Simulation summary

According to r2SCAN, K2Au3 [Immm] (+3.6% biaxial strain in the (001) plane, other dimensions held) has a mean distance to the closest neighbouring atom of 3.076 Å, a shortest K nearest-neighbour distance of 3.409 Å and a largest K–ligand distance in the first coordination shell of 4.001 Å. At the PBEsol level, tetragonal Sc6HgAlC2 [P4/mmm, no. 123] (-2.25% equibiaxial strain in (001), other strain components zero) shows a mean distance to the closest neighbouring atom of 2.374 Å, a shortest Hg nearest-neighbour distance of 3.083 Å and a largest Hg–ligand distance in the first coordination shell of 3.148 Å. At the PBEsol level, HfZrO4 [I41/a] (+4.5% biaxial strain in the (001) plane, other dimensions held) shows a mean distance to the closest neighbouring atom of 2.087 Å, a shortest Hf nearest-neighbour distance of 2.077 Å and a largest Hf–ligand distance in the first coordination shell of 2.077 Å. According to PBE, orthorhombic ZrAu4 [Pnma, no. 62] ([100]–[010] shear strain: +1.12%) has a mean distance to the closest neighbouring atom of 2.872 Å, a shortest Au nearest-neighbour distance of 2.837 Å and a largest Au–ligand distance in the first coordination shell of 3.040 Å. At the rev-vdW-DF2 level, monoclinic Bi2SbGaTe6 [Cm, no. 8] (+1.5% equibiaxial strain in (100), other strain components zero) shows a mean distance to the closest neighbouring atom of 2.974 Å, a shortest Bi nearest-neighbour distance of 3.112 Å and a largest Bi–ligand distance in the first coordination shell of 3.310 Å. At the PBE+D3(BJ) level, orthorhombic W3MoSe8 [Pmm2, no. 25] (+2% equibiaxial strain in (010), other strain components zero) shows a mean distance to the closest neighbouring atom of 2.545 Å, a shortest Mo nearest-neighbour distance of 2.542 Å and a largest Mo–ligand distance in the first coordination shell of 2.547 Å. According to PBEsol, rock salt YbSe (+3% equibiaxial strain in (001), other strain components zero) (remark: doubtful) has a mean distance to the closest neighbouring atom of 2.897 Å, a shortest Yb nearest-neighbour distance of 2.897 Å and a largest Yb–ligand distance in the first coordination shell of 2.984 Å. At the PBEsol level, an isolated sheet of HfVS2Se2 shows a mean distance to the closest neighbouring atom of 2.446 Å, a thickness excluding van der Waals radii of 3.166 Å, a unit-cell parameter a of 3.443 Å, a unit-cell edge length b of 5.995 Å and an average distance from the Hf site to its 6 nearest neighbors of 2.540 Å.